Calculated properties

amorphous InGaZnO4 of low density (5.24 g/cm³), mean spectrum of 8 random O atoms, defect-free, quenched sample 3, 1 eV broadening, energy scale calibrated to ZnO's measured peak by r²SCAN with a full core hole (remark: not checked against measurements; a learned potential made the glass) → peak cross-section of the O K-edge absorption (1st of 2 peaks) 0.92 Mb, peak cross-section of the O K-edge absorption (2nd of 2 peaks) 0.88 Mb
Ru(0001), with a quarter layer of O in hcp hollows (2×2), surface Ru atom (bonded to 9 Ru, and to N of the adsorbate; 1.1 Å below the adsorbate-free surface's top heavy atom; one of 2 alike) beside intact adsorbed Sn(NMe2)4, coverage 0.99 per nm² by RPBE ΔSCF on r²SCAN+rVV10 geometries (remark: its lab check passed, but had no case like this; at best metastable, as a reacted form is lower; a bond of the surface opens) → core-level Ru 3d5/2 binding energy (from the Fermi level, calibrated to one measured line) 279.80 eV, core-level Ru 3d5/2 binding-energy shift (relative to the substrate's own line) -0.20 eV
Si(SiCl3)Cl2(g) dissociating to SiCl2(g) and SiCl3(g) by ωB97M-V//ωB97X-D3(BJ) (remark: not checked against measurements) → bond dissociation energy at 0 K 1.41 eV
free pair of neutral strontium and ruthenium atoms, spin-polarized (unrestricted), lowest state found by scalar-relativistic r²SCAN → expectation value of S² (0.3 Å apart) 0.00, expectation value of S² (0.35 Å apart) 2.00, expectation value of S² (0.45 Å apart) 0.82, expectation value of S² (0.5 Å apart) 0.86, expectation value of S² (0.6 Å apart) 0.37, expectation value of S² (0.7 Å apart) 0.00
180°-twisted (antiparallel) HfS2 bilayer whose stacking slides from AbC AcB to AbC BaC, at 2 GPa vertical pressure, sites listed from the bottom up, capitals for anions by optB86b-vdW (remark: not checked against measurements; sensitive to the choice of valence shells) → energy of a shear domain wall (Frenkel-Kontorova model) 0.910 eV/nm, energy of a tensile domain wall (Frenkel-Kontorova model) 1.416 eV/nm, width of a tensile domain wall (Frenkel-Kontorova model) 5.38 nm
hydroxylated monoclinic HfO2(-111), with 2.3 terminal OH and 2.3 bridging OH per nm², C atom (bonded to O and Co) of intact adsorbed CoCp(CO)2, coverage 0.76 per nm² by HSE06 ΔSCF on r²SCAN+rVV10 geometries (remark: not checked against measurements; a bond of the surface opens; less sure, as electrons probably drifted into a level that the hole pulls down) → core-level C 1s binding-energy shift (relative to C bonded to O and Co in gaseous CoCp(CO)2) -1.26 eV
wurtzite AlN with Er on 4.17% of the cation sites, stress-free, one quasi-random Al46Er2N48 cell, lowest unconstrained path found for polarization reversal in 48 formula units by r2SCAN (remark: not checked against measurements) → switching barrier 80.9 meV per formula unit
Mo in Im-3m, Cu on Mo's site at the ⟨100⟩ edge dislocation, Burgers vector ⟨100⟩, line along ⟨011⟩, glide plane (011), one defect per 8.9 Å of line by RPBE on PBEsol geometries (remark: the same calculation in r2SCAN missed its lab check in other metals) → binding energy to the dislocation (positive if they attract) 1.48 eV
gas-phase dissociative ionization e⁻ + BMe(OiPr) → B(OiPr) + CH3⁺ + 2 e⁻ by B2GP-PLYP-D3(BJ)//ωB97X-D3(BJ) (remark: not checked against measurements) → thermochemical threshold energy at 0 K 12.16 eV
amorphous In-Ga oxide (In:Ga = 3:1), Ga atom (bonded to 4 O; 2.42 Å from the defect) at interstitial H (charge -1; as a hydroxyl; nearest metals Ga at 2.4 Å, Ga at 2.5 Å, In at 2.7 Å, Ga at 2.8 Å and In at 3.0 Å) by r2SCAN (remark: such values missed their lab check; a learned potential made the glass; it may ionize in a larger cell; metals trap two of the electrons, and in HSE06 such forms are almost never as stable as charge +1; includes a lasting rearrangement of the glass) → quadrupole coupling C_Q of ⁷¹Ga 14.4 MHz, field-gradient asymmetry η 0.33
intermediate of the gas-phase reaction Si(OCH3)3(CH2CH2CH3) + cyclo[OSiH2OSiH2OSiH2] → Si(OCH3)2(CH2CH2CH3)(OSiH2OSiH2OSiH2OCH3), singlet, with both the old and the new bonds; second reactant: a molecular model of a siloxane ring of three Si; surface modeled: silica by ωB97X-D3(BJ) → entropy at 298 K and 1 bar relative to the separated reactants -210.4 J/(mol K), O-Si distance (additional bond between the two reactants) 2.02 Å, O-Si Mayer bond order (additional bond between the two reactants) 0.41, total Hirshfeld charge on the first reactant's atoms 0.17 e
three-Hf-backed O dangling-bond trap near the amorphous HfO2/single-layer WS2 interface, 1.9 Å into the a-HfO2 from interface 1 by HSE06+D3(BJ) (remark: one site in one model; one charge is only metastable; the glass itself may hold the carrier; this method missed its lab check) → vertical level above valence band of monolayer WS2 (charge 0 to -1) 0.88 eV, relaxation energy after the vertical transition (charge 0 to -1) 1.51 eV, mass-weighted displacement ΔQ between the charge states (0/-1) 11.6 amu^½ Å